DFT results

| Compound | Symmetry | System | Theory | Remark | Formation energy E<sub>f</sub> [eV] |
|---|---|---|---|---|---|
| YScIn2N4 | P2/m | neutral In vacancy (site 1 of 2), 32-atom cell, from the pure elements | rev-vdW-DF2 | doubtful: it includes the strain energy of another functional's geometry | 5.13 |
| monoclinic AlIn<sub>2</sub>PSb<sub>2</sub> | No. 8 | neutral antisite P on the Al sublattice (P<sub>Al</sub>) (next to 2 P and 2 Sb), 36-atom supercell, referenced to the pure elements | DFT (LDA) | doubtful: it includes the strain energy of another functional's geometry | 1.83 |
| LuAuAl | P31m | neutral Lu vacancy, 27-atom cell, from the pure elements | DFT-r2SCAN | - | 3.32 |
| Pt2AuCu9 | P4/mmm | neutral Cu vacancy (site 2 of 4), 48-atom cell, from the pure elements | MACE-MPA-0 (machine-learned potential) | - | 1.18 |